{"compound": "4H-SiC", "space_group": "P63mc", "system": "Al on Si's site next to Be on Si's site, 4H polytype, charge -1, spin 1, on the hexagonal site of Si and the hexagonal site of Si, about C1 symmetry, nucleus: Si with 4 C at 1.84 to 1.90 Å, 1.87 Å from the atom with the most spin", "method": "HSE06 hybrid DFT", "remark": "the ground state is unsure; the isotropic part lacks core polarization", "principal ²⁹Si hyperfine value (smallest in size) [MHz]": 12.2, "principal ²⁹Si hyperfine value (middle in size) [MHz]": 13.3, "principal ²⁹Si hyperfine value (largest in size) [MHz]": 14.1}
{"compound": "diamond cubic silicon", "space_group": "Fd-3m, cubic", "system": "S–Ni defect pair (S_{Si}–Ni_{i}), charge +1, spin 1/2, about C1 symmetry, nucleus: Si with 1 S at 2.32 Å and 3 Si at 2.34 to 2.37 Å, 4.21 Å from the atom with the most spin", "method": "HSE06 hybrid DFT", "remark": "the isotropic part lacks core polarization", "principal ²⁹Si hyperfine value (smallest in size) [MHz]": 0.45, "principal ²⁹Si hyperfine value (middle in size) [MHz]": 0.75, "principal ²⁹Si hyperfine value (largest in size) [MHz]": -15.4}